Calculated properties

DFT (r2SCAN) gives Y3PdSi3 [Imm2] an electrons per atom (filled shells, Y 4d) of 2.1, a band centre from the Fermi level (filled shells, Y 4d) of -2.20 eV, an electrons per atom (filled shells, Pd 4d) of 9.2, a band centre from the Fermi level (filled shells, Pd 4d) of -3.86 eV, an electrons per atom (filled shells, Si 3p) of 3.0 and a band centre from the Fermi level (filled shells, Si 3p) of -2.90 eV.
DFT (r2SCAN) predicts that BaAu6Ge3 [R3] has an interband ε2 (3 eV) of 11 and an interband ε2 (5 eV) of 5.8.
r²SCAN+rVV10 predicts that RbAgCu2Br4 [I222] has a field gradient Vzz (Cu) of -7.03 ×10²¹ V/m², a field gradient's asymmetry (Cu) of 0.17, a quadrupole coupling size (Cu) of 37.4 MHz, a highest NQR line (Cu) of 18.8 MHz, a field gradient Vzz (Br) of 16.4 ×10²¹ V/m² and a field gradient's asymmetry (Br) of 0.97.
DFT (r2SCAN) predicts that Pb2PtF8 [C2/m] has a mean Bader basin volume (Pb) of 21.0 Å³, a mean Bader basin volume (Pt) of 12.3 Å³ and a mean Bader basin volume (F) of 15.3 Å³.